PET-OMAD-S (machine-learned potential) gives Ge3Si (space group P-3m1) (under biaxial strain of +2% in the (11-20) plane) (remark: without LO-TO splitting) an ω_max(Γ) of 376 cm-1.

PET-OMat-S (machine-learned potential) predicts that Hf2N5NbW2 (space group Cm) (remark: without LO-TO splitting) has an ω_max(Γ) of 642 cm-1.

DFT-PBEsol predicts that L10 FePd (space group P4/mmm) (remark: without LO-TO splitting) has an ω_max(Γ) of 250 cm-1.

DFT (LDA) predicts that hexagonal Na3Bi (space group P63/mmc) (remark: without LO-TO splitting) has an ω_max(Γ) of 193 cm-1.

DFT-PBE gives AlGaN3Sc (space group P3m1) (in the unit cell of ScInAlN3) (remark: without LO-TO splitting) an ω_max(Γ) of 602 cm-1.

DFT-PBEsol predicts that Cd2SeTe (space group P-4m2) (+3% biaxial strain in the (001) plane, other dimensions held) (remark: without LO-TO splitting) has an ω_max(Γ) of 148 cm-1.

PET-MAD-S 1.6 (machine-learned potential) predicts that MoTi2N3 (space group P-3m1) (remark: without LO-TO splitting) has an ω_max(Γ) of 587 cm-1.

PET-OMAD-S (machine-learned potential) predicts that TlSe-type thallium indium disulfide ([001]–[100] shear strain: +3%) (remark: without LO-TO splitting) has an ω_max(Γ) of 329 cm-1.